With ωB97M-V//ωB97X-D3(BJ), we obtain for the product complex of the gas-phase protolysis RuCp2 + CH3C(O)OH → Ru(CH3C(O)O)Cp + CpH (singlet) (remark: not checked against measurements) an enthalpy at 298 K relative to the separated reactants of 92.5 kJ/mol.
Calculations on interstitial Ti in zinc-blende GaAs [F-43m] (charge +2, spin 1, about C3v symmetry, nucleus: Ga with 4 As at 2.44 to 2.46 Å, 6.21 Å from the atom with the most spin, mean of 3 alike) with PBEsol on HSE06 geometries yield a net spin on the atom (in its Voronoi cell) of 0.002 electrons.